formula, space group, case, functional, remark, result
B1 MgO, -, "N at the O position, charge +2, spin 1/2, about C2v symmetry, nucleus: Mg with 6 O at 2.04 to 2.29 Å, 3.06 Å from the atom with the most spin, mean of 2 alike", HSE06, this charge is never the stable one, C_Q(²⁵Mg) 6.10 MHz; electric field gradient asymmetry parameter 0.17; Voronoi atomic spin population ρ 0.005 electrons; s-projected spin magnetization within the atom's PAW sphere 0.001 electrons; p-orbital spin population in the atom's PAW sphere 0.001 electrons
α-quartz SiO2, "P3221, trigonal", "Mg at the Si position next to F at the O position, charge 0, spin 1/2, about C1 symmetry, nucleus: Mg with 3 O at 1.82 to 1.99 Å and 1 F at 1.95 Å, part of the defect, 1.99 Å from the atom with the most spin", HSE06, "HSE06, which gave the structure, may spread the hole too far", C_Q(²⁵Mg) -24.3 MHz; electric field gradient asymmetry parameter 0.51; Voronoi atomic spin population ρ -0.005 electrons; s-projected spin magnetization within the atom's PAW sphere -0.001 electrons; p-orbital spin population in the atom's PAW sphere -0.002 electrons; d-projected spin magnetization within the atom's PAW sphere -0.001 electrons